{"compound": "Sr2CaSbBO3", "space_group": "P63/mmc, hexagonal", "method": "r2SCAN meta-GGA", "net magnetic moment μ [μ_B/atom]": 0.00}
{"compound": "H4Si2C2OF2", "space_group": "Imm2, orthorhombic", "method": "r2SCAN+rVV10", "net magnetic moment μ [μ_B/atom]": 0.00}
{"compound": "Ta4NbRe2Se2", "space_group": "I4/mmm, tetragonal", "method": "rev-vdW-DF2", "net magnetic moment μ [μ_B/atom]": 0.00}
{"compound": "MgHg4SeS4", "space_group": "P21, monoclinic", "method": "r2SCAN+rVV10", "net magnetic moment μ [μ_B/atom]": 0.00}
{"compound": "CaCu2O2", "space_group": "I41/amd, tetragonal", "method": "r2SCAN meta-GGA", "net magnetic moment μ [μ_B/atom]": 0.00}
{"compound": "Sr2YCu3O6", "space_group": "P4/mmm", "method": "r2SCAN meta-GGA", "net magnetic moment μ [μ_B/atom]": 0.00}
{"compound": "FePd2", "space_group": "I4/mmm, tetragonal", "method": "r2SCAN meta-GGA", "net magnetic moment μ [μ_B/atom]": 1.30}
{"compound": "Au3Zn", "space_group": "R-3m, rhombohedral", "method": "r2SCAN meta-GGA", "net magnetic moment μ [μ_B/atom]": 0.00}
{"compound": "KBa3TaO6", "space_group": "R-3c", "method": "r2SCAN meta-GGA", "net magnetic moment μ [μ_B/atom]": 0.00}
{"compound": "Li4Ca4Sb3As", "space_group": "P-62m, hexagonal", "method": "r2SCAN+rVV10", "net magnetic moment μ [μ_B/atom]": 0.00}
{"compound": "Ba2O", "space_group": "Ibam", "method": "r2SCAN meta-GGA", "remark": "the magnetic order is undecided", "net magnetic moment μ [μ_B/atom]": 0.07}
{"compound": "half-Heusler yttrium platinum antimonide", "method": "r2SCAN meta-GGA", "net magnetic moment μ [μ_B/atom]": 0.00}
{"compound": "Ni2GeSi", "space_group": "Pmn21", "method": "r2SCAN meta-GGA", "net magnetic moment μ [μ_B/atom]": 0.00}
{"compound": "H6SiC2P2O6", "space_group": "P63, hexagonal", "method": "r2SCAN+rVV10", "net magnetic moment μ [μ_B/atom]": 0.00}
{"compound": "Zn6As3Br2Cl", "space_group": "I212121, orthorhombic", "method": "r2SCAN+rVV10", "net magnetic moment μ [μ_B/atom]": 0.00}
{"compound": "SrZrAsN", "space_group": "P4/nmm", "method": "r2SCAN meta-GGA", "net magnetic moment μ [μ_B/atom]": 0.00}